DFT results

We ran r²SCAN on Ti2Ta5 (I4/mmm) and found that its density of states at the Fermi level with spin-orbit coupling is 1.33 per eV per atom and its spin-orbit-corrected cohesive energy E_coh is 6.65 eV atom⁻¹.
When orthorhombic Sc₂HfIr (Cmcm) is calculated with r²SCAN, the density of states at the Fermi level with spin-orbit coupling is 0.76 per eV per atom and the spin-orbit-corrected cohesive energy E_coh is 5.68 eV atom⁻¹.
We ran r²SCAN on orthorhombic Ca₃Au₇Sn₂Ge₂ (Imm2) and found that its density of states at the Fermi level with spin-orbit coupling is 0.34 per eV per atom.
We ran r2SCAN+rVV10 on hexagonal NbWSe₄ (P6̄m2) and found that its density of states at the Fermi level with spin-orbit coupling is 0.13 per eV per atom.